Simulation summary

1. diniobium nitride (Pnma, orthorhombic): r²SCAN theoretical density 8.18 g/cm^3, E$_{coh}$ per atom 6.86 eV atom⁻¹, density of states at the Fermi level 0.475 per eV per atom; vs experimental value: Nb2N (hexagonal close-packed, P63/mmc): density = 8.08 g/cm³ (pycnometry)
2. MgAgZn (Cmcm, orthorhombic): r²SCAN theoretical density 6.19 g/cm^3, E$_{coh}$ per atom 2.14 eV atom⁻¹, density of states at the Fermi level 0.299 per eV per atom
3. Cs$_2$Mn$_3$S$_4$ (Ibam, orthorhombic): r2SCAN+rVV10 theoretical density 4.00 g/cm^3, energy relative to competing phases -93 meV/atom, E$_{coh}$ per atom 4.04 eV atom⁻¹; vs experimental value: density = 3.83 g/cm³ (orthorhombic, single crystal, pycnometry)
4. CuHg$_2$AlSe$_4$ (I-4, tetragonal): r²SCAN theoretical density 6.65 g/cm^3, energy relative to competing phases 1 meV/atom, E$_{coh}$ per atom 2.82 eV atom⁻¹
5. Sc$_4$Te$_4$Se (I4/m, tetragonal): r²SCAN theoretical density 5.33 g/cm^3, energy relative to competing phases 55 meV/atom, E$_{coh}$ per atom 4.57 eV atom⁻¹, density of states at the Fermi level 0.61 per eV per atom
6. Rb$_2$CeTe$_3$O$_{12}$ (R-3m, rhombohedral): r²SCAN theoretical density 5.04 g/cm^3, energy relative to competing phases -47 meV/atom, E$_{coh}$ per atom 4.29 eV atom⁻¹
7. CsMo$_3$Cl$_7$ (P-31c, trigonal): r2SCAN+U+rVV10 theoretical density 3.80 g/cm^3, energy relative to competing phases 272 meV/atom
8. La3Mo4O16F (P-1): r²SCAN theoretical density 4.80 g/cm^3, energy relative to competing phases 8 meV/atom, E$_{coh}$ per atom 6.19 eV atom⁻¹
9. Sr7NiRh8Te8O48 (P1): HSE06 theoretical density 5.44 g/cm^3, energy relative to competing phases 5 meV/atom
10. marcasite-type ruthenium ditelluride (Pnnm, orthorhombic), no spin: r²SCAN theoretical density 8.53 g/cm^3, E$_{coh}$ per atom 4.01 eV atom⁻¹; vs experimental value: RuTe2 (pyrite, Pa-3): density = 9.066 g/cm³
11. gunningite (ZnSO$_4$·H$_2$O): r2SCAN+rVV10 theoretical density 3.44 g/cm^3, energy relative to competing phases -25 meV/atom, E$_{coh}$ per atom 4.10 eV atom⁻¹; vs experimental value: density = 3.28 g/cm³ (288 K)
12. Sr$_5$ZrTi$_4$O$_{15}$ (R-3m, rhombohedral): r²SCAN theoretical density 5.16 g/cm^3, energy relative to competing phases 15 meV/atom, E$_{coh}$ per atom 6.50 eV atom⁻¹
13. NaScP$_2$S$_6$ (Fdd2, orthorhombic): r²SCAN theoretical density 2.11 g/cm^3, energy relative to competing phases -48 meV/atom, E$_{coh}$ per atom 3.98 eV atom⁻¹
14. Sr$_2$FeIrO$_6$ (P-1, triclinic): r²SCAN theoretical density 7.10 g/cm^3, energy relative to competing phases -17 meV/atom, E$_{coh}$ per atom 5.32 eV atom⁻¹, density of states at the Fermi level 0.20 per eV per atom
15. Ti6IrZn (Pm-3): r²SCAN theoretical density 7.11 g/cm^3, energy relative to competing phases 16 meV/atom, E$_{coh}$ per atom 4.95 eV atom⁻¹, density of states at the Fermi level 0.75 per eV per atom
16. BaSe2S (P-421m): r2SCAN+rVV10 theoretical density 4.94 g/cm^3, energy relative to competing phases 53 meV/atom, E$_{coh}$ per atom 3.90 eV atom⁻¹
17. Sc$_3$V$_2$Si$_3$ (P6$_3$/mcm, hexagonal): r²SCAN theoretical density 4.00 g/cm^3, energy relative to competing phases 25 meV/atom, E$_{coh}$ per atom 5.15 eV atom⁻¹, density of states at the Fermi level 0.29 per eV per atom
18. 1T-platinum diselenide: optB88-vdW theoretical density 9.15 g/cm^3, energy relative to competing phases -88 meV/atom, density of states at the Fermi level 0.24 per eV per atom; vs experimental value: density = 9.53 g/cm³
19. Cu4AgZn5 (P4/mmm): r²SCAN theoretical density 8.76 g/cm^3, energy relative to competing phases 15 meV/atom, E$_{coh}$ per atom 2.66 eV atom⁻¹, density of states at the Fermi level 0.25 per eV per atom
20. Al7 Cu4 O16 Tm1 (P2/m, No. 10): r2SCAN+U theoretical density 5.23 g/cm^3, energy relative to competing phases 112 meV/atom
21. Hg1 K2 Sn1 Te4 (I-42m, No. 121): r2SCAN+rVV10 theoretical density 5.55 g/cm^3, energy relative to competing phases -23 meV/atom, E$_{coh}$ per atom 2.68 eV atom⁻¹
22. Mg3HgO4 (Pm-3m): r²SCAN theoretical density 6.29 g/cm^3, energy relative to competing phases 274 meV/atom, E$_{coh}$ per atom 4.18 eV atom⁻¹
23. Ca$_{32}$Ti$_7$WN$_{32}$ (P1, triclinic): r2SCANh theoretical density 3.30 g/cm^3, energy relative to competing phases 9 meV/atom
24. La$_2$Au$_5$Sn$_3$ (P-4m2, tetragonal): r²SCAN theoretical density 11.29 g/cm^3, energy relative to competing phases 24 meV/atom, E$_{coh}$ per atom 4.12 eV atom⁻¹, density of states at the Fermi level 0.48 per eV per atom
25. Mg3CdS4 (Pmn21): r²SCAN theoretical density 2.79 g/cm^3, energy relative to competing phases 17 meV/atom, E$_{coh}$ per atom 3.70 eV atom⁻¹
26. CuRhSnS$_4$ (Imma, orthorhombic): r2SCAN+rVV10 theoretical density 5.32 g/cm^3, energy relative to competing phases -67 meV/atom, E$_{coh}$ per atom 4.28 eV atom⁻¹
27. Sb$_4$Te$_3$Se$_3$ (R3m, rhombohedral): optB86b-vdW theoretical density 6.15 g/cm^3, energy relative to competing phases 1 meV/atom
28. Mn$_2$Fe$_3$Co$_6$Ge (Immm, orthorhombic): r²SCAN theoretical density 8.45 g/cm^3, energy relative to competing phases 17 meV/atom, E$_{coh}$ per atom 4.62 eV atom⁻¹, density of states at the Fermi level 0.19 per eV per atom
29. Tm$_2$Hg (Pnma, orthorhombic): r²SCAN theoretical density 11.52 g/cm^3, energy relative to competing phases -83 meV/atom, density of states at the Fermi level 0.23 per eV per atom
30. CaZr$_7$Ta$_8$C$_{16}$ (P-1, triclinic): r²SCAN theoretical density 9.96 g/cm^3, energy relative to competing phases 28 meV/atom, E$_{coh}$ per atom 7.92 eV atom⁻¹, density of states at the Fermi level 0.24 per eV per atom
31. AgCdInS$_3$ (I-42d, tetragonal): r2SCAN+rVV10 theoretical density 4.87 g/cm^3, energy relative to competing phases 8 meV/atom, E$_{coh}$ per atom 3.36 eV atom⁻¹
32. Hf$_3$SnO$_8$ (P2, monoclinic): r²SCAN theoretical density 8.91 g/cm^3, energy relative to competing phases 37 meV/atom, E$_{coh}$ per atom 7.05 eV atom⁻¹